r2SCAN predicts that the Sc-Ag-Cu-Al compound ScAgCuAl (F-43m) has a DOS within ~0.4 eV of EF of 0.377 states/eV per atom.